Simulation summary

When interstitial H near the Si(001)/Si₄O₅N₂ interface (0.1 Å into the Si from interface 1, bonded to 1 N at charge +1, bonded to 1 Si at charge -1) is calculated with HSE (remark: one site in one model; this method missed its lab check), the effective correlation energy U_eff at charge state 0 is -0.60 eV.
When an O vacancy near the interface of SiO2 on the polar faces of 4H-SiC (1.7 Å into the amorphous SiO2 from interface 2, the C face, (000-1), of 4H-SiC against SiO2, at a site bonded to 2 Si) is calculated with HSE (remark: one site in one model; this method missed its lab check), the effective correlation energy U_eff at charge state +1 is -0.02 eV, the effective correlation energy U_eff at charge state 0 is 1.68 eV and the effective correlation energy U_eff at charge state -1 is 0.92 eV.
We ran DD-PBE0 on nitrogen incorporated in place of oxygen in a low-density amorphous InGaZnO₄ network (mass density 5.24 g/cm³) (at an O site originally bonded to Ga at 1.82 Å, Ga at 1.89 Å, Zn at 2.03 Å) (remark: a learned potential made the glass; not checked against measurements, and a related check on crystals missed; a single hole may be bound too weakly; one site in one model) and found that its effective electron correlation energy (U) is 0.88 eV.
We ran TASK on interstitial oxygen near the interface between amorphous HfO₂ and the underlying amorphous InGaZnO₄ (0.5 Å into the amorphous HfO2 from interface 1, bonded to 1 O + 1 Zn at charge +2, bonded to 1 Hf + 1 In + 1 Zn at charge -2) (remark: one site in one model; its depth differs with its charge; the same calculation in HSE06 missed its lab check) and found that its effective correlation energy U_eff at charge state 0 is 1.58 eV.
When an interstitial O2 molecule in amorphous In-Zn oxide (In:Zn = 5:1) (at a site beside a void where it rests at charge 0 as a triplet O2 molecule, with O bonded to In at 2.64 Å, and O bonded to In at 2.47 Å) is calculated with r²SCAN (remark: a learned potential made the glass; not checked against measurements, and a related check on crystals missed; one site in one model; includes a lasting rearrangement of the glass), the effective electron correlation energy (U) is 0.40 eV.
We ran TASK on oxygen vacancy near the a-HfO₂/a-InGa₃Zn₂O₈ interface (2.0 Å into the amorphous HfO2 from interface 1, at a site bonded to 3 Hf + 1 Zn) (remark: one site in one model; includes a wider rearrangement of the stack; a charge may be bound only by the small cell; a lower structure may be missing; the same calculation in HSE06 missed its lab check) and found that its effective correlation energy U_eff at charge state +1 is -1.39 eV.
When interstitial H near the interface of HfO2 on In-terminated InP(001) (0.1 Å into the amorphous HfO2 from interface 2, the lower cation-terminated (001) face of InP against HfO2, bonded to 1 O at charge +1, bonded to 1 O at charge -1) is calculated with HISS (remark: one site in one model; includes a wider rearrangement of the stack; the H stays a proton, with its electrons on the stack's own atoms; the same calculation in HSE06 missed its lab check), the effective correlation energy U_eff at charge state 0 is -0.89 eV.
We ran HSE on N on O's site in amorphous In-Ga-Zn oxide (In:Ga:Zn = 2:1:2) (at an O site originally bonded to Zn at 1.98 Å, In at 2.08 Å, In at 2.09 Å) (remark: a learned potential made the glass; not checked against measurements, and a related check on crystals missed; a single hole may be bound too weakly; one site in one model) and found that its effective electron correlation energy (U) is 0.37 eV.
When self-trapped holes (a peroxide at charge +2) in amorphous In-Zn oxide (In:Zn = 1:1) (on atoms within a few Å of an O site at the top of the valence band, originally bonded to Zn at 1.90 Å, Zn at 1.92 Å, In at 2.13 Å) is calculated with HSE (remark: a learned potential made the glass; not checked against measurements, and a related check on crystals missed; a single hole may be bound too weakly; one site in one model; includes a lasting rearrangement of the glass), the effective electron correlation energy (U) is -0.84 eV.
When N_O in amorphous In-Zn oxide (In:Zn = 1:2) (at an O site originally bonded to Zn at 1.88 Å, In at 2.03 Å, In at 2.05 Å) is calculated with HISS (remark: a learned potential made the glass; not checked against measurements, and a related check on crystals missed; a single hole may be bound too weakly; one site in one model), the effective electron correlation energy (U) is 0.40 eV.
We ran HISS on N_O in amorphous In-Zn oxide (In:Zn = 2:1) (at an O site originally bonded to In at 2.07 Å, In at 2.15 Å, In at 2.23 Å, In at 2.52 Å) (remark: a learned potential made the glass; not checked against measurements, and a related check on crystals missed; a single hole may be bound too weakly; one site in one model) and found that its effective electron correlation energy (U) is -0.27 eV.
We ran TASK on a Ga vacancy near the interface of Al2O3 on GaN(0001) (1.6 Å into the GaN from interface 2, the N face, (000-1), of GaN against Al2O3, at a site bonded to 4 N) (remark: one site in one model; the defect moves or rebonds away from this site; the same calculation in HSE06 missed its lab check) and found that its effective correlation energy U_eff at charge state +2 is 0.57 eV, its effective correlation energy U_eff at charge state +1 is -0.57 eV and its effective correlation energy U_eff at charge state 0 is 0.34 eV.